Computed values

According to DFT-PBE, rock-salt CaS [Fm-3m] (+2% uniaxial strain along [001], other dimensions held) has a ⟨dNN⟩ of 2.858 Å, a shortest S–neighbor distance in the first coordination shell of 2.858 Å and a longest S bond length in the first coordination shell of 2.915 Å.